Computed values

Within r2SCAN+rVV10, the reaction La-O + NH3 → La-NH2 + H-O of one molecule with one La-O bond in a-LaAlO₃ (at one 2.79 Å bond picked for a low transition state, with the attacked La bonded to 6 O, and the leaving O to 4 La at angles of 87°, 127° and 130° to the bond, with the molecule beside it, before it reacts) (remark: a learned potential made the glass; other bonds change too) is found to have a Bader charge on the attacked La atom of 2.11 e, a partial charge (Bader) on the leaving O of -1.34 e, a net atomic charge of the molecule's N from Bader analysis of -1.47 e and a QTAIM charge of the transferred H atom of 0.44 e.